At the r²SCAN level, Sn4SbAs5 in I4/mmm shows a lightness in the CIE L*a*b* color space of 91, an a* of 0.00, a CIE b* of 0.00 and a CIE 1976 a,b chroma of 0.00.
According to r²SCAN, Hf4MoIr3 in I4/mmm has a lightness in the CIE L*a*b* color space of 77, an a* of -1, a CIE b* of -1 and a CIE 1976 a,b chroma of 2.
At the r²SCAN level, La3Cu3Ga8 in Immm shows a lightness in the CIE L*a*b* color space of 82, an a* of 0.00, a CIE b* of 0.00 and a CIE 1976 a,b chroma of 1.
According to r²SCAN, URhAl in P-62m has a lightness in the CIE L*a*b* color space of 79, an a* of -1, a CIE b* of 7 and a CIE 1976 a,b chroma of 7.
According to r²SCAN, C36 NbZn2 in P63/mmc has a lightness in the CIE L*a*b* color space of 78, an a* of 0.00, a CIE b* of 4 and a CIE 1976 a,b chroma of 4.
At the r²SCAN level, Ca4AgGa in P4/mmm shows a lightness in the CIE L*a*b* color space of 86, an a* of -2, a CIE b* of 13 and a CIE 1976 a,b chroma of 13.
At the r²SCAN level, Ca3Cu2Ge4 in C2/m shows a lightness in the CIE L*a*b* color space of 70, an a* of 2, a CIE b* of -8 and a CIE 1976 a,b chroma of 9.
At the r²SCAN level, HfNb2Au in P4mm shows a lightness in the CIE L*a*b* color space of 80, an a* of 1, a CIE b* of 4 and a CIE 1976 a,b chroma of 5.
According to r²SCAN, CaTaRu2 in P4/mmm has a lightness in the CIE L*a*b* color space of 75, an a* of -2, a CIE b* of -3 and a CIE 1976 a,b chroma of 4.
According to r²SCAN, Ca2Zn3In in Cm has a lightness in the CIE L*a*b* color space of 85, an a* of -1, a CIE b* of 6 and a CIE 1976 a,b chroma of 6.
At the r²SCAN level, Ca3Mg2Al in Cmmm shows a lightness in the CIE L*a*b* color space of 81, an a* of -1, a CIE b* of 1 and a CIE 1976 a,b chroma of 2.
According to r²SCAN, WRu5Ga4 in P4/mmm has a lightness in the CIE L*a*b* color space of 75, an a* of -3, a CIE b* of 1 and a CIE 1976 a,b chroma of 3.
At the r²SCAN level, Hf2TaRh5 in Pbam shows a lightness in the CIE L*a*b* color space of 76, an a* of 1, a CIE b* of 1 and a CIE 1976 a,b chroma of 2.
According to r²SCAN, ZrInAl2 in P4/mmm has a lightness in the CIE L*a*b* color space of 74, an a* of -2, a CIE b* of -5 and a CIE 1976 a,b chroma of 5.
At the r²SCAN level, La2Zn4InAl3 in P-4m2 shows a lightness in the CIE L*a*b* color space of 80, an a* of 2, a CIE b* of -1 and a CIE 1976 a,b chroma of 2.
According to r²SCAN, Sr2Pt4Ga3Ge in P-4m2 has a lightness in the CIE L*a*b* color space of 84, an a* of -2, a CIE b* of 9 and a CIE 1976 a,b chroma of 9.